Computed values

When La2Al17 in R-3m is calculated with PBEsol, the density is 3.52 g cm⁻³, the formation energy with respect to competing phases is 29 meV atom⁻¹ and the N(E_F) is 0.51 per eV per atom. When MoPd16Si15 in Cm is calculated with r2SCAN, the density is 7.78 g cm⁻³, the formation energy with respect to competing phases is 138 meV atom⁻¹, the cohesive energy E_c is 4.83 eV per atom and the N(E_F) is 0.30 per eV per atom. When ThAl2 in P6/mmm is calculated with r2SCAN, the density is 6.76 g cm⁻³, the cohesive energy E_c is 4.88 eV per atom and the N(E_F) is 0.15 per eV per atom. Experimentally, ThAl2 (P6/mmm) has a density of 6.84 g/cm³ (AlB2 type, powder, experimental density). We ran r2SCAN on TiNbC in Imma and found that its density is 6.20 g cm⁻³, its formation energy with respect to competing phases is 92 meV atom⁻¹, its cohesive energy E_c is 6.84 eV per atom and its N(E_F) is 0.63 per eV per atom.